First-principles data

perovskite-phase BaTiO3 with Sn occupying 3 of the Ti sites in 8 formula units, one quasi-random cell, stress-free; PBEsol (remark: not checked against measurements); formation energy relative to 0.625 perovskite BaTiO3 + 0.375 perovskite BaSnO3 -2.0 meV per formula unit